LAK predicts that B2 ScIr in Pm-3m (r2SCAN structure) has a product ρλ of resistivity and mean free path (constant mean free path) of 37.7 ×10⁻¹⁶ Ω m².
HSE06 ΔSCF predicts that an O atom (bonded to 3 Al at 1.78 to 1.83 Å; 2.5 Å from the defect's centre; 2.5 Å into the amorphous Al2O3 from the interface) at an O vacancy (charge 0; 3.3 Å into the amorphous Al2O3 from the interface) in a stack of Al2O3/In0.5Ga0.5As(001) with the substrate ending in a cation plane (remark: atoms' shifts narrowly missed their lab check; one small model of the interface; the alloy is an ordered stand-in) has a core-level O 1s binding-energy shift (relative to the mean line inside the amorphous Al2O3 without the defect) of 0.23 eV.
r²SCAN ΔSCF gives an O atom (neighbours Ga at 1.82 Å (which has 4 O), In at 2.14 Å (4 O), In at 2.19 Å (6 O); 2.94 Å from the defect) at an O vacancy holding two H (charge 0; as two H on metals; the missing O was bonded to 2 In and 2 Zn; nearest metals In at 2.0 Å, Zn at 2.2 Å, In at 2.3 Å, Zn at 2.5 Å and Zn at 3.5 Å) in underdense amorphous InGaZnO4 of density 5.53 g/cm³ (remark: not checked against measurements; a learned potential made the glass) a core-level O 1s binding-energy shift (relative to its element's mean in the defect-free film) of -0.36 eV.
rev-vdW-DF2 gives adsorbed SiHCl3 on Ni/Si-terminated NiSi(111) (remark: this method missed its lab check) an adsorption energy (negative if bound) of -0.40 eV and a formation energy (against HCl(g), SiH4(g) and H2(g)) of -2.82 eV.
r2SCAN predicts that a Zn atom (neighbours O at 1.92, 2.00, 2.01 and 2.02 Å; nearest metal Zn at 2.86 Å; 3.33 Å from the defect) at an O vacancy (charge +2; the missing O was bonded to 1 In, 1 Ga and 1 Zn; nearest metals Zn at 2.4 Å, Ga at 2.7 Å, In at 2.8 Å, Zn at 3.2 Å and Zn at 3.3 Å) in amorphous indium gallium zinc oxide with an atomic ratio of In:Ga:Zn = 5:1:6 (remark: not checked against measurements; a learned potential made the glass; without the cell's charged background, about 0.2 eV higher per unit of positive charge; with the core hole its sign may differ) has an initial-state Zn 1s binding-energy shift (relative to its element's mean in the defect-free film) of -0.31 eV and an initial-state Zn 1s binding-energy shift (relative to the same atom without the defect) of -0.42 eV.
r²SCAN+rVV10//rev-vdW-DF2 gives the surface step CH2CHCHC* + O* → CHCHCHC* + OH* on the (10-11) face of ruthenium (remark: the same calculation in rev-vdW-DF2 missed its lab check; a lower path, on which other bonds change too, may exist) an activation barrier from the separately adsorbed reactants of 1.64 eV.
harmonic transition-state theory on r²SCAN+rVV10//rev-vdW-DF2 gives the reaction Ir(EtCp)* → Ir(cyclo[C(CHCH3)CHCHCHCH])* + H* on Al/Ir-terminated IrAl(110) (remark: the same calculation in rev-vdW-DF2 missed its lab check on barriers) a log10 of the forward rate constant in s⁻¹ (200 °C) of 7.5, a log10 of the forward rate constant in s⁻¹ (300 °C) of 8.3, a log10 of the forward rate constant in s⁻¹ (400 °C) of 9.0 and a log10 of the backward rate constant in s⁻¹ (300 °C, per site at unit coverages) of 5.8.
HSE06 ΔSCF gives an O atom (bonded to 1 Si at 1.61 Å and 1 Hf at 2.10 Å with an angle of 128°; 4.9 Å from the defect's centre; 0.7 Å into the amorphous SiO2 from the interface) at an O vacancy (charge 0; 0.4 Å into the orthorhombic Hf0.5Zr0.5O2 from the interface) in a stack of amorphous SiO2 with an orthorhombic Hf0.5Zr0.5O2(100) overlayer (remark: atoms' shifts narrowly missed their lab check; one small model of the interface; the alloy is an ordered stand-in) a core-level O 1s binding-energy shift (relative to the same atom without the defect) of 0.04 eV.